Simulation summary

According to GGA-PBEsol, Al4B3P3As4 [R3m] (+0.75% uniaxial strain along [0001]) has a calculated band gap of 0.2 eV.

At the r2SCAN meta-GGA level, Mg2Hg2ZnTe5 [I-4m2] (+2% biaxial strain in the (001) plane, other dimensions held) shows a calculated band gap of 0.8 eV.

Measurements on unstrained ZrIrSi (C37 (Co2Si type), Pnma) find a band gap of 0 eV (a metal, no gap). At the HSE12s level, ZrIrSi [No. 62] (at the lattice parameters of NbIrSi) shows a calculated band gap of 0.0 eV.

At the LC-ωPBE level, Ag6AsPO8 [R3] shows a calculated band gap of 7.2 eV.

According to r2SCANh, PdS2O5 [C2/c] (-1.2% biaxial strain in the (010) plane) has a calculated band gap of 1.9 eV.

According to r2SCAN meta-GGA, TaNb2Mo2W6 [No. 8] has a calculated band gap of 0.0 eV.

At the MS2 level, Ca2Au5Al2 [No. 123] (biaxially strained by -0.5% in the (100) plane) shows a calculated band gap of 0.0 eV.

According to MS1, MnFe2In3 [No. 123] (remark: not the ground state) has a calculated band gap of 0.0 eV.

According to HSE06 hybrid DFT, Ba2NbMoO6 [No. 225] (at p = 20 GPa) (remark: not the ground state) has a calculated band gap of 0.0 eV.

According to HSE06 hybrid DFT, Hf4N3 [No. 12] (biaxially strained by -2% in the (001) plane) has a calculated band gap of 0.0 eV.

According to DFT-LDA, C10H2I2O2S2 [No. 14] has a calculated band gap of 0.9 eV.

At the HSE06 hybrid DFT level, CsMg2Cd2As3 [No. 99] shows a calculated band gap of 1.7 eV.

According to GGA-PBEsol, ZrTe3Se [Ama2] has a calculated band gap of 0.0 eV.

According to HSE06 hybrid DFT, Zr2Mo3WO16 [No. 1] (biaxially strained by +1% in the (001) plane) has a calculated band gap of 4.4 eV.

According to HSE06 hybrid DFT, RbKPb2Sb2 [No. 156] has a calculated band gap of 0.6 eV.

According to DFT-LDA, PdNi [No. 63] (spin-unpolarized) has a calculated band gap of 0.0 eV.